First-principles data

Compound	Case	Theory	Remark	Bond dissociation energy at 0 K [eV]
gas-phase dissociation AcOEt → OEt + CH3CO	parent molecule: ethyl acetate	CCSD(T)//ωB97X-D3(BJ)	not checked against measurements; a structure keeps a stray imaginary mode	4.25